Simulation summary

* ordered PbHf0.5Zr0.5O3 (P4/mmm, No. 123), keeping the Pb2HfTiO6 lattice: MGGAC conduction-band effective mass 0.26 m0